DFT results

r²SCAN run on scheelite LuNbO4, (001) plane strained biaxially by +0.8% finished: harmonic average of the effective mass of holes over crystal directions = 2.088 m0, elastic strain energy = 1.349 meV/atom, mean biaxial stress (tension positive) = 2.890 GPa
GGA-PBEsol run on ordered CuCo2Sn0.75Si0.25 (No. 166) finished: spin polarization near the Fermi level = -3.61 %, maximum local spin moment = 0.220 μB
GGA-PBEsol run on Ba2SrCdTe4 (No. 74), Imma atomic arrangement with 62% mixed pairs finished: V/N = 36.8 Å³/atom
MACE-MPA-0 (machine-learned potential) run on CoCu2Al3 (P-3m1) finished: C44 = 48.52 GPa, Hill-averaged Poisson ratio = 0.344, longitudinal acoustic velocity (polycrystalline average) = 6.148 km/s, polycrystalline transverse sound velocity = 2.998 km/s, Debye temperature from elastic constants = 431.9 K